Calculated properties

a-InGaZnO<sub>4</sub> at a low density of 4.75 g/cm³, Ga atom (bonded to 4 O; 3.73 Å from the defect) at interstitial H (charge -1; as a hydroxyl; nearest metals Ga at 2.4 Å, Ga at 2.5 Å, Zn at 2.5 Å, Zn at 3.2 Å and In at 3.4 Å) | LAK on r²SCAN geometries (remark: such values missed their lab check; a learned potential made the glass; metals trap two of the electrons, and in HSE06 such forms are almost never as stable as charge +1; includes a lasting rearrangement of the glass) | nuclear quadrupole coupling constant C_Q of ⁷¹Ga 18.0 MHz